DFT results

monoclinic CrGeSe4 (space group No. 12) by r2SCAN+rVV10 -> occupied Se 4p band centre relative to E_F -2.49 eV
hexagonal Ti4GeC2Sb (space group No. 187) by DFT (r2SCAN) -> minimum titanium–carbon bond distance d_min 2.14 Å, minimum titanium–germanium bond distance d_min 2.74 Å, minimum titanium–antimony bond distance d_min 2.88 Å
orthorhombic CaYMn2O6 (space group No. 31) by r2SCAN+U -> mean Ca Bader volume 11.0 Å^3, mean Y Bader volume 12.0 Å^3, mean Mn Bader volume 7.0 Å^3, mean O Bader volume 11.8 Å^3
orthorhombic Ta3Mo5 (space group No. 71) by DFT (r2SCAN) -> Fermi-level DOS including spin-orbit effects 0.46 per eV per atom
YbSbO4 (space group P-1) by DFT (r2SCAN) -> μ_0M_s 0.16 T
cubic Y2Rh6C (space group No. 225) by DFT (r2SCAN) -> minimum rhodium–carbon bond distance d_min 2.07 Å, minimum yttrium–rhodium bond distance d_min 2.88 Å
tetragonal Ca2Ag4Ga3Sn (space group No. 115) by DFT (r2SCAN) -> mean Ca Bader volume 15.3 Å^3, mean Ag Bader volume 24.3 Å^3, mean Ga Bader volume 20.4 Å^3, mean Sn Bader volume 26.2 Å^3
La5PtCu2 (space group I4/mcm) by DFT (r2SCAN) -> V/N 27.5 A^3/atom